First-principles data

## Mg₂Pd₃Si [R3̄m, #166]
SevenNet-l3i5 (machine-learned potential) results
bulk elastic modulus: 119 GPa

## InAl₄N₅ [R3̄m, #166], +1.6% biaxial strain in the (0001) plane
PBEsol results
softest optical mode frequency at q = 0 (negative if unstable): 115.4 cm^-1
orientation-averaged phonon thermal conductivity at 300 K: 12.21 W/(m·K)
κ_lat ⊥ c at 300 K: 14.12 W/(m·K)
phonon thermal conductivity along the c-axis at 300 K: 8.377 W/(m·K)
mean phonon thermal conductivity κph at 300 K, excluding phonon-isotope scattering: 12.21 W/(m·K)

## LiZnNO4 [I-4]
r2SCAN results
electron effective mass m*: 0.57 m₀

## Sb₃GaN₂As₂ [Cmm2, #35], on the lattice of In3GaN2As2
PET-OMat-S (machine-learned potential) results
remark: without LO-TO splitting
highest Γ-point phonon frequency: 569 cm^-1